DFT results

CdZn4O5 (I4/mmm), +2% biaxial strain in the (001) plane / HSE06+BSE / refractive index n at 589 nm with electron-hole interaction: 2.372
strontia (P63/mmc, #194) / DFT (r2SCAN) / hole conductivity effective mass (directional harmonic mean): 0.845 mₑ / median energy of optical transitions: 9.001 eV